Simulation summary

cubic TaCoSr2O6 (Fm-3m, #225), manganese-on-cobalt substitution, on 1 of 4 sublattice sites
functional: GGA-PBEsol
remark: doubtful
substitution energy E_sub: -1.78 eV